Calculated properties

Formula & Space group & Functional & Remark & Formation enthalpy [eV/atom] \\
\hline
tetragonal Au2CoSn & P4/mmm & r2SCAN & - & 0.24 \\
monoclinic Y3ScGa4O12 & Pm & r²SCAN+D3(BJ) & - & -3.03 \\
trigonal BaAl2Mn2O8 & P-3 & r2SCAN & - & -2.52 \\
tetragonal Rb2AuBr7 & I4/mmm & vdW-DF-C09 & doubtful: it includes the strain energy of another functional's geometry & -1.12 \\
tetragonal SrMg2InGe & I4mm & r2SCAN & - & -0.47 \\
trigonal Al4NAsSb2 & P3m1 & r2SCAN & - & -0.22 \\
monoclinic ordered HgIn0.5Al0.5Cl2 & Cm & HSE06 & doubtful: it includes the strain energy of another functional's geometry & -1.05 \\
rhombohedral Ge3SeS5 & R3 & RPA@r²SCAN & - & -0.33 \\